Computed values

orthorhombic KNiRu₂As₃ (space group Immm, No. 71)
functional: r2SCAN+rVV10
theoretical band-gap energy: 0.0 eV

monoclinic K₂ThS₃ (space group C2/m, No. 12)
functional: HSE06 hybrid DFT
theoretical band-gap energy: 4.0 eV

tetragonal RbAlO₂ (space group I4̄2d, No. 122)
functional: GW (G0W0@r2SCAN)
theoretical band-gap energy: 7.1 eV

SmAlO3 (space group R-3c)
functional: HSE06 hybrid DFT
remark: 4f levels left out
theoretical band-gap energy: 6.3 eV

rhombohedral BiBO₃ (space group R3̄c, No. 167)
functional: HSE06 hybrid DFT
theoretical band-gap energy: 3.7 eV

monoclinic Cs₄Sn₂(O₂)F₁₀ (space group C2/m, No. 12)
functional: HSE06 hybrid DFT
theoretical band-gap energy: 5.0 eV

trigonal Na₂PdCl₆ (space group P3̄1m, No. 162)
functional: vdW-DF-cx
theoretical band-gap energy: 1.6 eV

monoclinic Sr₃Sn₄Se₇ (space group C2, No. 5)
functional: HSE06 hybrid DFT
theoretical band-gap energy: 1.1 eV